First-principles data

Calculations on interstitial O near the a-SiO2/a-InGaZnO4 interface (model 2) (d = 5.2 Å from interface 2 into a-InGaZnO4, bonding: 1 O (q = +2), 1 Si + 2 Zn (q = -2)) with TASK (remark: one site in one model; the glass itself may hold the carrier; the defect moves or rebonds away from this site; its depth differs with its charge; the same calculation in HSE06 missed its lab check) yield a +1/0 CTL referenced to the VBM of amorphous InGaZnO4 of 0.23 eV and a 0/-2 CTL referenced to the VBM of amorphous InGaZnO4 of 0.33 eV.